Crystal, Symmetry, Method, Mean distance from Mo to its 8 nearest neighbours [Å], Mean distance from W to its 8 nearest neighbours [Å]
MoV9W, Cm, DFT-r2SCAN, 2.616, 2.621
AlMoW4, C2/m, DFT-r2SCAN, 2.737, 2.720